Simulation summary

Within a mean-field microkinetic model on optB88-vdW//rev-vdW-DF2 (worse than guessing on published processes), thermal ALD of MoSi2 on Si-terminated tetragonal MoSi2(112) from MoH2Cp2, then SiH4, then H2 (doses: 10 Pa for 2 s then 100 Pa for 10 s then 100 Pa for 10 s, with 5 s purges) (remark: this model missed its lab check; growth from the precursor alone may be false; the model has no sink for the precursor's carbon, so any that stays limits growth; saturation is unsure, as dense layers rebuild the surface; no growth of MoSi2, with solid SiC favoured; that may be false, as this functional puts deposition too far uphill) is found to have a net Mo GPC at 300 °C of 0.00 atoms/nm² and a net Si GPC at 300 °C of 0.00 atoms/nm².
Within r2SCAN ΔSCF, Te on O's site in monoclinic ZrO2 [P21/c] (charge +2, on the O site with 3 Zr at 2.05 to 2.16 Å, atom: Te with 3 O at 2.17 to 2.64 Å and 7 Zr at 2.63 to 3.62 Å, part of the defect) (remark: such values missed their lab check, which had only other elements) is found to have a Te 3d core-level shift with respect to Te_O in the 0 charge state of 2.38 eV, a Te 3d initial-state CLS vs. Te_O (q = 0) of 2.30 eV and a final-state screening term in ΔE_B(Te 3d) relative to Te_O(q = 0) of 0.08 eV.
A Zn–vacancy defect pair (Zn_{Ga}–V_{As}) in gallium arsenide (GaAs) (charge -1, spin 1/2, about Cs symmetry, nucleus: Ga with 4 As at 2.45 to 2.46 Å, 4.14 Å from the atom with the most spin, mean of 2 alike) was studied in DD-PBE0 on HSE06 geometries (remark: this charge is never the stable one), where its site spin magnetisation (Voronoi-cell integration) equals 0.028 electrons.
Within RPBE//rev-vdW-DF2, the reaction MoCp2* → Mo(Cp)* + (Cp)* on Si-terminated Mo5Si3(110) (remark: the barrier may be far too high, as the path may not begin at the reactant's lowest pose; the saddle is mainly another motion than the bond's breaking) is found to have an activation barrier relative to the adsorbed reactant of 1.25 eV.